Within DD-PBE0, H_i in a-InGaZnO4 (quench rate 270 K/ps) (168-atom sample no. 4) (remark: a learned potential made the glass; not checked against measurements) is found to have a transition level below conduction band (+1/-1, between each charge's most stable site, counting only the hydride at -1) of -0.34 eV and a transition level below conduction band (+1/-1, between each charge's most stable site) of 0.11 eV.